Computed values

With LAK ΔSCF on r²SCAN geometries, we obtain for an In atom (with a share of the trapped electrons; neighbours O at 2.14, 2.21, 2.22 and 2.56 Å; nearest metal Ga at 2.65 Å; 1.84 Å from the defect) at an O vacancy (charge 0; the missing O was bonded to 2 In and 1 Ga; nearest metals Ga at 1.8 Å, In at 1.8 Å, In at 2.7 Å, Ga at 2.9 Å and Zn at 3.3 Å) in InGaZnO₄ (amorphous, low density, 5.53 g/cm³) (remark: not checked against measurements; a learned potential made the glass) a core-electron binding energy shift ΔCEBE of In 3d from the In mean in the defect-free film of -0.50 eV.